First-principles data

Within r2SCAN meta-GGA, Sr5(PO4)3Br (P63/m) is found to have an electron density of states mass of 0.45 m_e, an effective density of conduction states at 300 K of 7.6e+18 per cm³, a distance to the next conduction band of 0.58 eV, a hole mass of 5.1 m_e, a hole density of states mass of 7.6 m_e and an effective density of valence states at 300 K of 5.3e+20 per cm³.

Within r2SCAN+rVV10, C<sub>5</sub>H<sub>6</sub>N<sub>4</sub>O<sub>3</sub> (P2<sub>1</sub>/c, #14) is found to have an electron density of states mass of 5.8 m_e, an effective density of conduction states at 300 K of 3.5e+20 per cm³, a distance to the next conduction band of 0.00 eV, a hole mass of 5.2 m_e, a hole density of states mass of 15 m_e and an effective density of valence states at 300 K of 1.4e+21 per cm³.

Within HSE06 + SOC, rock-salt silver monofluoride (Fm-3m, #225) is found to have an electron density of states mass of 0.43 m_e, an effective density of conduction states at 300 K of 7e+18 per cm³, a hole mass of 1.6 m_e, a hole density of states mass of 16 m_e and an effective density of valence states at 300 K of 1.6e+21 per cm³.

Rb<sub>2</sub>CaThS<sub>4</sub> (P2/m, #10) was studied in r2SCAN+rVV10, where its electron density of states mass equals 0.94 m_e, its effective density of conduction states at 300 K equals 2.3e+19 per cm³, its distance to the next conduction band equals 0.96 eV, its hole mass equals 1.5 m_e, its hole density of states mass equals 1.6 m_e and its effective density of valence states at 300 K equals 5e+19 per cm³.

Within r2SCAN meta-GGA, Rb3(O2)F5 (Cc) is found to have an electron density of states mass of 23 m_e, an effective density of conduction states at 300 K of 2.7e+21 per cm³, a distance to the next conduction band of its spin of 0.02 eV, a hole density of states mass of 40 m_e, an effective density of valence states at 300 K of 6.5e+21 per cm³ and a distance to the next valence band of its spin of 0.01 eV.

Within r2SCAN meta-GGA, MgTa<sub>2</sub>S<sub>4</sub> (Imm2, #44) is found to have an electron density of states mass of 1.4 m_e, an effective density of conduction states at 300 K of 4.4e+19 per cm³, a distance to the next conduction band of 0.82 eV, a hole mass of 0.57 m_e, a hole density of states mass of 0.60 m_e and an effective density of valence states at 300 K of 1.2e+19 per cm³.

Within r2SCAN+U, KFe<sub>2</sub>Mo<sub>2</sub>O<sub>10</sub>H<sub>3</sub> (C2/m, #12) is found to have an electron density of states mass of 5.2 m_e, an effective density of conduction states at 300 K of 3e+20 per cm³, a distance to the next conduction band of its spin of 0.03 eV, a hole mass of 14 m_e, a hole density of states mass of 17 m_e and an effective density of valence states at 300 K of 1.7e+21 per cm³.

Ti2Ir2BiSb (Pm) was studied in r2SCAN meta-GGA, where its electron density of states mass equals 1.3 m_e, its effective density of conduction states at 300 K equals 3.9e+19 per cm³, its distance to the next conduction band equals 0.01 eV, its hole mass equals 0.93 m_e, its hole density of states mass equals 2.4 m_e and its effective density of valence states at 300 K equals 9.1e+19 per cm³.

Within r2SCAN meta-GGA, Gd<sub>4</sub>NCl<sub>5</sub> (C2/m, #12) is found to have an electron density of states mass of 1.0 m_e, an effective density of conduction states at 300 K of 2.6e+19 per cm³, a distance to the next conduction band of its spin of 0.19 eV, a hole mass of 0.42 m_e, a hole density of states mass of 1.5 m_e and an effective density of valence states at 300 K of 4.7e+19 per cm³.

Within r2SCAN+rVV10, RbGeClF2 (P21/m) is found to have an electron density of states mass of 3.5 m_e, an effective density of conduction states at 300 K of 1.7e+20 per cm³, a distance to the next conduction band of 0.31 eV, a hole mass of 1.1 m_e, a hole density of states mass of 3.3 m_e and an effective density of valence states at 300 K of 1.5e+20 per cm³.

MgNiGe<sub>2</sub>O<sub>6</sub> (P2<sub>1</sub>/c, #14) was studied in r2SCAN+U, where its electron density of states mass equals 0.37 m_e, its effective density of conduction states at 300 K equals 5.7e+18 per cm³, its distance to the next conduction band of its spin equals 1.27 eV, its hole mass equals 6.1 m_e, its hole density of states mass equals 7.1 m_e and its effective density of valence states at 300 K equals 4.7e+20 per cm³.

Within r2SCAN+U, Li2Mn(CO3)(PO4) (P21/m) is found to have an electron density of states mass of 2.9 m_e, an effective density of conduction states at 300 K of 1.2e+20 per cm³, a distance to the next conduction band of its spin of 0.17 eV, a distance to the conduction bottom of the other spin of 2.22 eV, a hole mass of 7.2 m_e and a hole density of states mass of 8.5 m_e.